Computed values

According to r2SCAN, for the best-conducting or the mean polarisation, MgSb$_{2}$O [Pmna] (remark: above a zero of ε1 at 0.21 eV that is too damped to count) has an energy ħω_pl of the lowest plasma resonance (highest-conductivity or mean polarisation) of 5.09 eV. At the r2SCAN, from the optical spectrum level, MgHf2N3 [P63/mmc] shows a Drude plasma frequency of 3.90 eV. According to r2SCAN, C54 titanium disilicide [Fddd] has a magnetic moment per atom of 0.00 μB per atom. At the r2SCAN level, Sc$_{8}$N$_{7}$ [Fm-3m] shows a minimum over directions of the r2SCAN phonon-limited resistivity ρ at 300 K of 20.93 uOhm cm, a resistivity ratio of the least conductive to the most conductive direction at the r2SCAN level of 1.00, an electron-phonon resistivity at 77 K in the Ziman approximation of 0.58 uOhm cm, a temperature coefficient of the phonon-limited resistivity at 300 K in r2SCAN of 0.525 % per K, a τ$_{Drude}$ (300 K, r2SCAN) of 28.5 fs and a r2SCAN plasma frequency of 2.87 eV. According to r2SCAN, a (001)-oriented MoNbSi$_{4}$ surface [P4/mmm] has an E$_{surf}$ of 2.21 J/m2. At the r2SCAN level, ZnAg$_{2}$SiTe$_{4}$ [Pmn2$_{1}$] shows a formation energy of -0.22 eV/atom. According to HSE06, Ta2W3Si10 [I4/mmm] has a calculated energy band gap of 0.00 eV. According to HSE06, Na$_{2}$S$_{7}$ [Pbcn] has a magnetic moment per atom of 0.00 μB per atom. At the r2SCAN level, Ag$_{2}$Mg$_{3}$Ba [P6/mmm] shows a magnetic moment per atom of 0.00 μB per atom. At the r2SCAN level, CuB4As3S2 [I-4m2] shows a magnetic moment per atom of 0.00 μB per atom. At the r2SCAN+D4 level, the (30-31) surface of Ti3Se4 [P63/m] shows an E$_{surf}$ of 0.72 J/m2. According to r2SCAN+rVV10, orthorhombic TiLa$_{2}$O$_{5}$ (temperature: 300) has a lattice thermal conductivity along the c axis at 300 K (BTE, r2SCAN) of 2.02 W m⁻¹ K⁻¹. According to HSE06, intrinsic part, bands filled at 300 K, Bi$_{2}$Te [P-3m1] has an intrinsic spin Hall conductivity calculated with HSE06 of 597 ħ/e S/cm and a HSE06 spin Hall conductivity with spin polarization parallel to the spin current of 130 ħ/e S/cm. At the r2SCAN level, RhScSrO$_{4}$ [Pnma] shows a formation energy of -2.60 eV/atom. At the r2SCAN level, Mo$_{2}$WSc$_{3}$C$_{6}$ [Cm] shows a crystallographic density D$_{x}$ of 7.28 g/cm^3, a cohesive energy per atom of 6.89 eV/atom and a density of states at the Fermi energy of 0.403 per eV per atom. According to r2SCAN, tungsten disilicide (WSi$_{2}$) [P2/m] has a rigidity modulus of 194 GPa and an elastic modulus (E) of 456 GPa. Measurements on WSi2 (I4/mmm) find a shear modulus of 204 GPa and a Young's modulus of 468 GPa.